Computed values

Q: What does r2SCAN give for Sn_Ti-doped TiO2 anatase (I41/amd) at 3.12% Ti-site occupancy (9.1×10^20 cm^-3) (periodic array of neutral dopants, at the undoped r2SCAN lattice, site symmetry -42m) (remark: not checked against measurements)?
A: The mean bond distance between the tin atom and its first neighbours is 2.026 Å, the d_min(Sn–NN) is 2.009 Å, the longest Sn nearest-neighbor bond length is 2.061 Å, the displacement of the Sn atom from its ideal lattice site is 0.00 Å and the average first-nearest-neighbor (1NN) distance at the host site prior to substitution is 1.951 Å.